Calculated properties

Task: estimate the r2SCAN meta-GGA result for a Ga atom (bonded to 4 O; 3.91 Å from the defect) at an O vacancy (charge 0; the missing O was bonded to 1 In and 2 Ga; nearest metals In at 1.2 Å, Ga at 1.6 Å, Ga at 3.2 Å, Ga at 3.3 Å and Ga at 3.4 Å) in amorphous In-Ga-Zn-O (In:Ga:Zn = 1:4:1) (remark: not checked against measurements; a learned potential made the glass; includes a lasting rearrangement of the glass; with the core hole its sign may differ).
Answer: Ga 1s XPS binding energy shift (initial-state approximation) referenced to the mean of all Ga sites in the defect-free film -0.18 eV and initial-state Ga 1s core-level shift (CLS) from the same atom's binding energy in the pristine structure -0.17 eV

Task: estimate the rev-vdW-DF2 result for NiCl/O-covered δ-Ni2Si(100) (b < a < c, Ni-terminated, 9.6 O/nm²) (1.05 nm² cell) (remark: the surface itself rearranges; the layer rearranges into a lower form than its reference; the layer has a lower arrangement that the search missed; may include a further rebuilding of the surface).
Answer: net charge of the adsorbed species by Bader analysis 0.20 e, adsorbate-induced work function change -0.13 eV and largest harmonic frequency of the adsorbed species 330 1/cm

Task: estimate the rev-vdW-DF2 result for the band of the N-C stretch of CH2 bonded to C and N (2 modes per cell) at the reacting site after the step Hf(NEtMe)4 → Hf(NEtMe)3* + NEtMe* on clean Ge(100)-p(2×2) with buckled dimers (1.3 nm² cell) (remark: the product may have lower forms).
Answer: mean bond length ⟨r⟩ of the stretching bonds 1.493 Å

Q: What does rev-vdW-DF2 give for an ordered monolayer of the thiol C11H22S (R-SH → RS* + ½ H2, R = undec-10-enyl) on Rh(111) (clean surface) (5.36 molecules per nm², 1 per cell) (remark: this kind of calculation missed its lab check; such tilts were far too large)?
A: The polar angle of the tail axis measured from the substrate normal is 1 degrees.

Q: What does r2SCAN with semicore states give for an O atom (bonded to 2 Ga and 1 Zn at 1.85 to 1.97 Å) in amorphous oxide of Ga and Zn in the atomic ratio 2:1 (defect-free, quenched sample 5) (remark: such values missed their lab check; a learned potential made the glass)?
A: The NQCC C_Q for ¹⁷O is 5.25 MHz.

Q: What does r2SCAN meta-GGA give for Co replacing Ti at the (101) twin boundary in C54-phase TiSi2 (substituting on the most compressed Ti site, one solute atom per 0.80 nm², with a the shortest axis and c the longest) (remark: not checked against measurements)?
A: The energy of the segregated solute minus that of the solute on a substitutional site in bulk TiSi2 is -0.12 eV.

Task: estimate the harmonic transition-state theory on rev-vdW-DF2 result for the reaction CoCl2* + H* → CoCl* + HCl* on Co/Si-terminated CoSi(100) precovered with 15.4 H per nm² (1.17 nm² cell) (remark: this method missed its lab check on clean surfaces' barriers; no saddle, and the path may rise further).
Answer: lg(k_f/s⁻¹) at 200 °C, site-normalised, unit coverages -1.7, lg(k_f/s⁻¹) at 300 °C, site-normalised, unit coverages 1.1 and lg(k_f/s⁻¹) at 400 °C, site-normalised, unit coverages 3.0

Q: What does ωB97X-D3(BJ) give for the transition state of the gas-phase protolysis Ga(CH3)(NH2)2 + NH3 → Ga(NH2)3 + CH4 (singlet path)?
A: The magnitude of ν_imag is 1582 1/cm, the length of the additional Ga-H bond between the two reactants is 1.89 Å, the MBO(Ga–H) for the additional bond between reactants 1 and 2 is 0.14 and the total Hirshfeld charge of the reactant 1 fragment is -0.03 e.

Q: What does HSE06 on r2SCAN geometries give for an O atom (bonded to 1 In and 2 Ga; 2.88 Å from the defect) at an O vacancy holding one H (charge -1; as H on metal; the missing O was bonded to 1 In, 1 Ga and 1 Zn; nearest metals In at 1.8 Å, Zn at 2.1 Å, Ga at 2.3 Å, In at 3.2 Å and In at 3.3 Å) in amorphous In-Ga-Zn-O (In:Ga:Zn = 2:3:1) (remark: such values missed their lab check; a learned potential made the glass; it may ionize in a larger cell; metals trap two of the electrons, and in HSE06 such forms are almost never as stable as charge +1; includes a lasting rearrangement of the glass)?
A: The NQCC C_Q for ¹⁷O is 3.88 MHz.

Task: estimate the TASK on r2SCAN geometries result for anatase-phase TiO2 (space group I41/amd) with 0.781% of the O atoms replaced by H (4.6×10²⁰ cm⁻³) (periodic array of neutral dopants, at the undoped r2SCAN lattice, no spin-orbit coupling) (remark: not checked against measurements).
Answer: Ω_cell × rms electron–dopant matrix element M_kk′ for k and k′ 0.66 Å⁻¹ apart at 0.12 eV from the band edge 9 eV Å³

Task: estimate the RPBE result for a single Co adatom at a B step (with a triangular microfacet) of Zr(0001) (remark: the same calculation in r2SCAN+rVV10 missed its lab check on barriers; the program warned about an electronic state; functionals disagree on its spin; the slab's magnetism may be an artefact).
Answer: terrace migration energy for hopping, upper terrace 0.282 eV, migration barrier along the step bottom, by hopping 0.054 eV, activation energy for hopping down over the step edge, starting at the upper edge 1.329 eV, ΔE_ES for the hopping mechanism, E_TS(descent) − E_TS(terrace) 0.966 eV, energy barrier for an adatom at the upper step edge to descend by exchange with a step-edge atom 0.317 eV and E_ES (exchange), descent saddle relative to terrace saddle -0.047 eV

Q: What does r2SCAN meta-GGA give for dissolved Sb in NiSi (Pnma) (rich limits set by the pure elements or spontaneous vacancies, ignoring other compounds) (remark: not checked against measurements)?
A: The equilibrium E_a for interstitial diffusion from the ground-state site, Ni-rich is 6.00 eV and the equilibrium E_a for interstitial diffusion from the ground-state site, Si-rich is 5.05 eV.

Task: estimate the HSE06 hybrid DFT result for a La–Si defect pair (La_Zr–Si_Hf) in ordered Hf0.5Zr0.5O2 (Pc, No. 7) (polar orthorhombic phase, Hf and Zr in alternate (001) planes, charge 0, spin 1/2, about C1 symmetry, nucleus: La with 8 O at 2.31 to 2.72 Å, part of the defect, 4.41 Å from the atom with the most spin) (remark: a lower, rearranged state exists; the isotropic part lacks core polarization).
Answer: principal ¹³⁹La hyperfine coupling of smallest magnitude -0.04 MHz, principal ¹³⁹La hyperfine coupling of second-largest magnitude -0.62 MHz and ¹³⁹La A-tensor principal component (largest in magnitude) -0.85 MHz

Task: estimate the rev-vdW-DF2 result for the band of the Sn-Cl stretch of Cl bonded to Sn (one mode per cell) at the reacting site after the step MoO2Cl2 → MoO2Cl* + Cl* on clean SnO2(110) (rutile) (1.3 nm² cell) (remark: not checked against measurements; the product may have lower forms; less sure, as it couples to atoms that were held).
Answer: absolute IR intensity A per cell (E-field perpendicular to the surface) 14 km/mol

Q: What does LAK on r2SCAN geometries give for an O atom (bonded to 1 In and 2 Ga; 3.61 Å from the defect) at an O vacancy (charge +2; the missing O was bonded to 1 In and 2 Zn; nearest metals Zn at 2.0 Å, In at 2.2 Å, Zn at 2.4 Å, Ga at 2.7 Å and Ga at 2.7 Å) in amorphous InGaZnO4 (remark: such values missed their lab check; a learned potential made the glass)?
A: The NQCC C_Q for ¹⁷O is 4.10 MHz.

Q: What does TASK on r2SCAN geometries give for SiGe:Se (F-43m, [Se] = 1.5×10²¹ cm⁻³, 6.25% of the Si sublattice) (ordered alloy, periodic array of neutral dopants, at the undoped r2SCAN lattice, site symmetry -43m, no spin-orbit coupling) (remark: not checked against measurements; its carriers are neither clearly free nor bound)?
A: The ΔE_VBM (doped minus undoped, host cores aligned) is -0.203 eV, the valence-band-edge spectral weight after doping is 93 % and the selenium character of the valence band edge is 4.0 %.

Task: estimate the r2SCAN on HSE06 geometries result for F on O's site next to Sc on Mg's site in MgO (Fm-3m) (charge +1, spin 1/2, about C2v symmetry, nucleus: Sc with 5 O at 2.12 to 2.20 Å and 1 F at 2.26 Å, part of the defect and with the most spin).
Answer: Voronoi atomic spin population ρ 0.744 electrons

Task: estimate the HSE06 hybrid DFT result for B at the C position paired with vanadium at the Si position in 4H-carborundum (in its lowest form at each charge) (remark: not checked against measurements).
Answer: E(0/1−) - E_VBM 2.07 eV, pressure coefficient of the (0/-1) transition level relative to the valence band maximum 15 meV/GPa and pressure coefficient of the (0/-1) transition level relative to the conduction band, as depth below the CBM -12 meV/GPa

Task: estimate the harmonic transition-state theory on optB88-vdW//rev-vdW-DF2 result for the splitting of adsorbed SiCl2I2 into adsorbed SiClI2 and one chlorine adatom on the silicon-terminated (210) face of HfSi (axis lengths b < c < a) (remark: the same calculation in rev-vdW-DF2 missed its lab check on barriers; it probably has a faster way to split).
Answer: log10 of the reverse rate constant in s⁻¹ at 300 °C, per site at unit coverages 0.8 and log10 of the reactive sticking coefficient at 300 °C 0.0

Q: What does r2SCAN+rVV10 give for the reaction O-Zr(NMe2)3* + H2O → O-Zr(NMe2)2(OH)* + HNMe2 (co-reactant's ligand exchange; following O-H* + Zr(NMe2)4 → O-Zr(NMe2)3* + HNMe2; the grafted Zr is bonded to two O of the surface) on hydroxylated monoclinic HfO2(-111), with 2.3 terminal OH and 2.3 bridging OH per nm² (1.31 nm² cell)?
A: The ZPE(TS) − ZPE(adsorbed state) is -0.07 eV, the ZPE(TS) − ZPE(separated reactants) is 0.05 eV, the zero-point energy correction to the adsorption energy before reaction is 0.12 eV and the difference in zero-point energy between the separated products and the separated reactants (products minus reactants) is 0.06 eV.

Task: estimate the ωB97M-V//ωB97X-D3(BJ) (ωB97X-V for some structures) result for the gas-phase protolysis WHBr4 + H2 → WH2Br3 + HBr (remark: this method missed its lab check on activation energies; strong spin-orbit coupling is left out).
Answer: ΔH‡(298 K) relative to separated reactants on the doublet surface 83.6 kJ mol⁻¹

Task: estimate the HSE06 hybrid DFT result for the B interstitial (B_i) in ordered Ga0.25Al0.75P (P-43m, No. 215) (an ordered alloy, with the pure elements as reservoirs) (remark: a lower state may be missing; not checked against measurements).
Answer: defect formation energy E^f for a mid-gap Fermi level 3.78 eV, thermodynamically stable charge state at E_F = E_VBM + E_g/2 1 e, formation energy at the VBM for charge state +3 1.80 eV, formation energy at the VBM for charge state +1 2.62 eV, formation energy at the VBM for charge state 0 4.35 eV and formation energy at the VBM for charge state -1 6.21 eV

Q: What does rev-vdW-DF2 give for HCHO* dissociation to CH2* + O* on CH3/Ru(0001) with 5.9 CH3 species/nm² (1.02 nm² cell) (remark: this method missed its lab check on clean surfaces' barriers; any barrier to entering the layer is left out)?
A: The transition-state level on the energy profile, with the gas-phase reactant as zero is -0.29 eV.

Q: What does HSE06 hybrid DFT give for an Al–P defect pair (Al_Si–P_Si) in hafnon (hafnium(IV) silicate) (charge -1, spin 1/2, about C1 symmetry, nucleus: P with 4 O at 1.60 to 1.69 Å, part of the defect and with the most spin) (remark: this charge is never the stable one; the isotropic part lacks core polarization)?
A: The eigenvalue of A(³¹P) closest to zero is 2786 MHz, the intermediate-magnitude principal value of the ³¹P hyperfine tensor is 2827 MHz and the strongest principal phosphorus-31 hyperfine coupling is 3198 MHz.

Q: What does TASK give for the O interstitial at the a-SiO2/a-InGaZnO4 interface, structural model 2 (4.0 Å into the amorphous InGaZnO4 from interface 2, bonded to 2 In + 1 Zn at charge +2, bonded to 2 In + 1 Zn at charge -2) (remark: one site in one model; the defect moves or rebonds away from this site; not converged with the cell's size; its depth differs with its charge; the same calculation in HSE06 missed its lab check)?
A: The effective Hubbard correlation energy U of the defect at charge 0 is 1.14 eV and the effective Hubbard correlation energy U of the defect at charge -1 is -1.00 eV.

Q: What does LAK on r2SCAN geometries give for an O atom (bonded to 1 In and 3 Zn; 3.10 Å from the defect) at an O vacancy holding two H (charge +2; as one H on metal and a hydroxyl; the missing O was bonded to 2 In and 1 Zn; nearest metals Zn at 1.9 Å, In at 2.0 Å, In at 2.0 Å, In at 3.2 Å and Zn at 3.9 Å) in amorphous oxide of In and Zn in the atomic ratio 1:2 (remark: such values missed their lab check; a learned potential made the glass)?
A: The NQCC C_Q for ¹⁷O is 2.45 MHz.

Q: What does r2SCAN+rVV10 give for the reaction AlMe2* → AlMe* + Me* (further dissociation; following AlMe3 → AlMe2* + Me*; the grafted Al is bonded to three O of the surface) on α-Al2O3(0001) with no adsorbates (1.37 nm² cell)?
A: The ZPVE correction to the activation barrier is -0.01 eV.

Task: estimate the r2SCAN+rVV10 with HSE06 band edges result for Nb at the Cd position (Nb_Cd) in ordered Mg0.75Cd0.25Te (P-43m, No. 215) (an ordered alloy, in the growth that favours it most, with chemical potentials relative to the elements of -0.17 eV for Nb and -0.18 eV for Cd) (remark: an unsure finite-size correction; not checked against measurements).
Answer: formation energy at the VBM for charge state +3 0.32 eV

Q: What does one-shot HSE06 on r2SCAN+rVV10 orbitals and geometries give for a freestanding Hf0.5Zr0.5O2 membrane with (-111) faces and 6 cation layers, derived from the monoclinic P21/c polymorph (Hf and Zr in alternate planes, with 2 H2O taken up on each face, doped with 1 Sr for Hf and 1 O vacancy per 44 Å² cell, dopants in the outermost cation layer at the face with the higher vacuum level before doping) (remark: not checked against measurements; sensitive to the arrangement of H; the k-mesh can miss a band edge)?
A: The IE at the face with the higher vacuum level in the undoped film is 6.53 eV, the ionisation energy at the face with the lower vacuum level before doping is 7.25 eV, the electron affinity at the face with the higher pre-doping vacuum level is 1.04 eV, the EA, face with the lower undoped vacuum level is 1.76 eV and the theoretical bandgap energy (counting any surface states) is 5.49 eV.

Task: estimate the HSE06 hybrid DFT result for interstitial H next to interstitial H in ZrSiO4 (I41/amd) (charge +1, spin 1/2, about C1 symmetry, nucleus: Si with 4 O at 1.60 to 1.69 Å, 3.87 Å from the atom with the most spin) (remark: this charge is never the stable one; the isotropic part lacks core polarization).
Answer: eigenvalue of A(²⁹Si) closest to zero -7.18 MHz, ²⁹Si principal hyperfine coupling constant (intermediate in magnitude) -7.24 MHz and ²⁹Si A-tensor eigenvalue of greatest magnitude -8.68 MHz

Task: estimate the PBEsol on rescaled r2SCAN geometries result for N diffusing interstitially in nickel disilicide (Fm-3m, No. 225) (remark: not checked against measurements).
Answer: E_m (3D diffusion, without ZPE) 0.31 eV and migration energy E_m for three-dimensional diffusion including r2SCAN ZPE 0.28 eV

Q: What does binary-encounter-Bethe (BEB) theory on Hartree-Fock orbitals with an ωB97M-V threshold give for gaseous Fe(chd)(CO)2 (name: dicarbonyl(1,3-cyclohexadiene)iron) (remark: not checked against measurements; its ionization threshold is unsure; a ground state's spin is unsure)?
A: The total electron-impact ionization cross section at 10 eV is 0.957 Å², the total electron-impact ionization cross section at 12 eV is 1.88 Å², the total electron-impact ionization cross section at 15 eV is 3.61 Å² and the total electron-impact ionization cross section at 20 eV is 7.30 Å².